DFT results

A Te_P center in trigonal molybdenum monophosphide (MoP) (No. 156) (doped at 1 in 18, biaxially strained by -0.8% in the (0001) plane) was studied in PBE, where its lattice parameter a equals 3.215 angstrom, its c-axis length equals 3.248 angstrom, its mean dopant-site bond length (CN = 6) equals 2.595 angstrom and its volume change per atom equals 1.149 %.